First-principles data

Mg$_{3}$Rh$_{2}$H$_{12}$ (R3); HSE06; computed bandgap 4.0 eV
V$_{3}$Se$_{5}$ (C2/c); r2SCAN+rVV10; computed bandgap 0.0 eV
ordered Hf$_{0.5}$Ti$_{0.5}$N (R-3m); r2SCAN; computed bandgap 0.0 eV
BaTiS$_{3}$ (Pnma); G0W0 with spin-orbit coupling; computed bandgap 1.1 eV; vs measured: BaTiS3 (hexagonal, P63cm): band gap = 0.3 eV (approximate value)
Cu$_{3}$GaTe$_{4}$ (I-42m); HSE06; computed bandgap 0.0 eV
AlMo$_{3}$O$_{6}$ (R32); r2SCAN; computed bandgap 0.0 eV
Rh$_{5}$AuC$_{4}$ (P2$_{1}$/c); r2SCAN; computed bandgap 0.0 eV
SrZnO (Pbcm); r2SCAN; computed bandgap 0.0 eV
Cd$_{2}$Nb$_{2}$O$_{7}$ (Fd-3m); HSE06; computed bandgap 3.5 eV
Ga2AlSbTe6 (P21/c); r2SCAN+rVV10; computed bandgap 0.9 eV
ThGaSi (P-4m2); HSE06; computed bandgap 0.0 eV
Ac4Ni5Hf4Sn3Sb2F10 (P3m1); HSE06; computed bandgap 0.0 eV
ZnGa$_{2}$S$_{4}$ (P-3m1); HSE06; computed bandgap 0.7 eV
SnSb$_{2}$Se$_{3}$S (Pm); r2SCAN+rVV10; computed bandgap 0.8 eV
CuGaGeP$_{3}$ (P1); r2SCAN+rVV10; computed bandgap 0.2 eV
Li$_{12}$AgTi$_{5}$Si$_{6}$O$_{29}$ (Cmm2); HSE06; computed bandgap 2.4 eV